Simulation summary

Crystal; Symmetry; Case; Theory; Remark; Result
zinc oxide ZnO; -; Sc-for-Zn substitution (Sc_Zn), in its lowest form at each charge; HSE06; not checked against measurements; "minimum principal component of the elastic dipole tensor, charge state +1, Fermi level at the valence band maximum (positive for expansion) 3.7 eV; elastic dipole P_mid (intermediate eigenvalue, positive for outward expansion of the crystal), charge +1, EF = VBM 6.2 eV; most positive principal value of the elastic dipole tensor for charge state +1, Fermi level pinned at the VBM (positive for an expansive defect) 6.2 eV"
amorphous In-Ga-Zn oxide (In:Ga:Zn = 1:4:1); -; "Ga atom (bonded to 4 O and 1 H; to 4 O without the defect; 1.92 Å from the defect) at an O vacancy holding one H (charge -1; as H on metal; the missing O was bonded to 1 In and 2 Ga; nearest metals In at 1.8 Å, Ga at 1.8 Å, Ga at 2.4 Å, Ga at 3.2 Å and Ga at 3.3 Å)"; LAK on r2SCAN geometries; "such values missed their lab check; a learned potential made the glass; metals trap two of the electrons, and in HSE06 such forms are almost never as stable as charge +1"; NQCC C_Q for Ga-71 -14.0 MHz
complex of Al(CH₃)Cl₂ with Sn(CH₃)Cl₃ formed when Al(CH₃)₂Cl and SnCl₄ exchange ligands in the gas phase; -; singlet; PW6B95-D3(BJ)//ωB97X-D3(BJ); not checked against measurements; H(298 K) − ΣH(free reactants, 298 K) -152.2 kJ/mol
Si; Fd-3m; Li_i at the Lomer dislocation, Burgers vector 1/2⟨110⟩, line along ⟨110⟩, glide plane (001), core structure: 5/7 ring, one defect per 15.4 Å of line; r2SCAN; "this method missed its lab check; the crystal between the cell's cores is strongly sheared"; "binding energy to the dislocation (positive = attractive) at a Fermi level 0.21 eV above the VBM 0.41 eV; binding energy to the dislocation (positive = attractive) at a Fermi level 0.54 eV above the VBM 0.41 eV"
wurtzite AlN co-doped with In (8.33% of cation sites) and Lu (8.33% of cation sites); -; stress-free, one quasi-random Al40In4Lu4N48 cell, uniform polarization reversal through the layered hexagonal structure; r2SCAN+rVV10; not checked against measurements; "polarisation switching barrier 252.8 meV per formula unit; total energy change on polarization reversal with the dopant configuration frozen 4.5 meV per formula unit; spontaneous polarisation along c, taken as half the switched charge 126.6 μC/cm²"
aqueous-phase reaction SiF₃-OSi(OH)₃ + H2O (+ CH3COOH) breaking the Si-O bond (cluster model of SiO₂); -; 3 further explicit waters, etchant at 1 mol/L, associative path; ωB97M-V/C-PCM//B3LYP-D4; "this method missed its lab check; the change with temperature is unreliable; a lower path may exist"; log10 of the per-bond transition state theory rate in s⁻¹ at 80 °C in 1 M etchant 4.5
zinc-blende ZnS(110), with one H2S for each top Zn, a third of them split into SH and H; -; etch step *Zn + *SH + HF(g) + H2O(g) → *Zn-F + H2O(g) + H2S(g) (HF turning SH into H2S, with H2O as the proton's relay), 1.22 nm² cell; HSE06-D3(BJ)//r2SCAN+rVV10; "not checked against measurements; a lower path may exist; the product is barely a minimum; the reference surface relaxed to a lower form"; energy barrier of the back reaction from the adsorbed products 0.00 eV
Ge wet-etch step modeled by Ge-Ge cleavage of the Ge(GeH₃)(OH)₂-GeH₃ cluster with HF in water; -; 6 further explicit waters, etchant at 1 mol/L, associative path; PBE0-D3(BJ)/SMD//B3LYP-D4; "this method missed its lab check; in ωB97M-V/SMD it lies below a neighboring minimum, so is no barrier from that side"; free energy of the H-transfer transition state TS3 relative to the isolated reactants at 25 °C 113.7 kJ/mol